crystal; space group; case; functional; result; experiment
SnSi3; Fmm2; +1% uniaxial strain along [001]; GFN1-xTB (tight binding); mean atomic volume 25.5 Å³ per atom; -
CuAlO2; P4mm; -; RPBE+U; electronic DOS in a window of about ±0.2 eV centered on the Fermi energy 0.135 states/eV per atom; -
Ru2Rh; Cmcm; [100] axis strained uniaxially by -0.8%; PET-OMat-S (machine-learned potential); mean atomic volume 13.8 Å³ per atom; -
MgCuSbBr; P4/mmm; -; DFT (PBE); "ρ 5.129 g/cm³; average nearest-neighbour interatomic distance 2.676 angstrom; a 4.185 angstrom; unit-cell edge length c 5.352 angstrom; avg. NN distance at the Sb site (6 neighbors) 2.865 angstrom"; -
MgO; Fm-3m; at 3 GPa; PBE0@PBE; theoretical minimum vertical band gap 7.498 eV; MgO (Fm-3m) at ambient pressure: band gap = 7.77 eV
CoFe; C2/c; -; DFT (PBE); magnetic moment per atom 2.19 μB/atom; CoFe (CuZn type, Pm-3m): saturation moment per atom = 2.35 μB (0 K, ordered state)
Cu2O; Pn-3m; [110] axis strained uniaxially by +1.5%; SCAN; theoretical bandgap energy 0.78 eV; unstrained Cu2O (cuprite, Pn-3m): band gap = 2.17 eV
scheelite-type NaO4I; -; biaxial ε_∥ = +3%, (001) plane; optB88-vdW; "strain energy 6.025 meV atom⁻¹; average in-plane stress (σ_xx + σ_yy)/2 (tensile > 0) 1.977 GPa"; -